First-principles data

[r2SCAN with half a core hole] amorphous InGaZnO4 of low density (4.75 g/cm³), O atom (neighbours Ga at 1.91 Å (which has 4 O), Zn at 2.07 Å (4 O), Zn at 2.09 Å (4 O), Zn at 2.12 Å (4 O)), defect-free, quenched sample 1, 1 eV broadening, energy scale calibrated to ZnO's measured peak (remark: such values missed their lab check; a learned potential made the glass): photon energy at which the O K-edge absorption cross section first reaches 0.25 Mb = 532.05 eV, normalized first moment of the O K-edge XAS spectrum over 528–548 eV = 538.60 eV, energy of the 1st of 3 peaks in the oxygen K-edge X-ray absorption spectrum = 534.2 eV, energy of the 2nd of 3 maxima in the oxygen K-edge X-ray absorption spectrum = 536.9 eV, position of the 3rd of 3 oxygen K-edge X-ray absorption peaks = 539.3 eV